Calculations on trigonal BaCaZn₂Pb₂ (P3̄m1) with LAK yield a density of states within about 0.2 eV of the Fermi level of 0.145 states/eV per atom. Calculations on cubic RuPtP (F4̄3m) with DFT-LDA yield a density of states within about 0.2 eV of the Fermi level of 0.334 states/eV per atom and a mean Fermi velocity of 8.616 10⁵ m/s. With optPBE-vdW, we obtain for trigonal Sn₂SiGe₃ (P3m1) a density of states within about 0.2 eV of the Fermi level of 0.071 states/eV per atom. Calculations on tetragonal Ti₃MoRh₂ (P4/mmm) (same cell size and shape as Ti₃MoCu₂) with r2SCAN meta-GGA yield a density of states within about 0.2 eV of the Fermi level of 0.650 states/eV per atom, a Drude plasma energy (mean over directions) of 4.322 eV, a Drude plasma energy (in the basal plane) of 4.649 eV, a Drude plasma energy (along c) of 3.578 eV, a resistivity times mean free path, ρλ (mean over directions) of 11.47 10⁻¹⁶ Ω m² and a resistivity times mean free path, ρλ (in the basal plane) of 9.601 10⁻¹⁶ Ω m². With DFT (PBEsol), we obtain for orthorhombic KAg₂ (Imma) (same cell size and shape as KIn₂) a density of states within about 0.2 eV of the Fermi level of 0.342 states/eV per atom. With rev-vdW-DF2, we obtain for trigonal Ti₃SSe₃Te₂ (P3m1) a density of states within about 0.2 eV of the Fermi level of 0.418 states/eV per atom. With MS-B86bl, we obtain for Co3Si (P63/mmc) (-2.4% uniaxial strain along [0001]) a density of states within about 0.2 eV of the Fermi level of 0.809 states/eV per atom, an energy relative to the unstrained cell of 9.055 meV/atom and a uniaxial stress, positive in tension of -11.98 GPa. Calculations on RhCuAl6 (Cmmm) with WC yield a density of states within about 0.2 eV of the Fermi level of 0.383 states/eV per atom. Calculations on orthorhombic SrNiAgZn₂ (Cmcm) with r2SCAN+rVV10 yield a density of states within about 0.2 eV of the Fermi level of 0.508 states/eV per atom. With LAK, we obtain for cubic Ti₃PbB (Pm3̄m) a density of states within about 0.2 eV of the Fermi level of 0.705 states/eV per atom. Calculations on cubic ScCu₄In (F4̄3m) with HSE06 hybrid DFT yield a density of states within about 0.2 eV of the Fermi level of 0.083 states/eV per atom. Calculations on orthorhombic HgSnAsSb (I2₁2₁2₁) (same cell size and shape as CdSnAsSb) with DFT (PBEsol) yield a density of states within about 0.2 eV of the Fermi level of 0.090 states/eV per atom. Calculations on tetragonal TaAuAl (I4mm) with DFT-LDA yield a density of states within about 0.2 eV of the Fermi level of 0.545 states/eV per atom and a mean Fermi velocity of 4.015 10⁵ m/s. With DFT (PBEsol), we obtain for Ba2SrNa (P4mm) (on the lattice of Ba2SrCa) a density of states within about 0.2 eV of the Fermi level of 1.149 states/eV per atom, a mean Fermi velocity of 2.895 10⁵ m/s, a Drude plasma energy (mean over directions) of 2.510 eV, a Drude plasma energy (in the basal plane) of 2.727 eV, a Drude plasma energy (along c) of 2.007 eV and a resistivity times mean free path, ρλ (mean over directions) of 26.35 10⁻¹⁶ Ω m². Calculations on FeRhAl2 (P4/mmm) with mBEEF yield a density of states within about 0.2 eV of the Fermi level of 0.442 states/eV per atom, a mean Fermi velocity of 4.367 10⁵ m/s, a spin polarisation near the Fermi level of -37.39 % and a largest spin moment on one atom of 0.304 μB. Calculations on rhombohedral Ta₆CSb (R3̄) with DFT (PBEsol) yield a density of states within about 0.2 eV of the Fermi level of 0.708 states/eV per atom, a shear modulus (Hill average) of 23.55 GPa, a Young's modulus (Hill average) of 68.06 GPa, an elastic constant C11 of 281.8 GPa, an elastic constant C12 of 180.1 GPa and an elastic constant C13 of 158.7 GPa.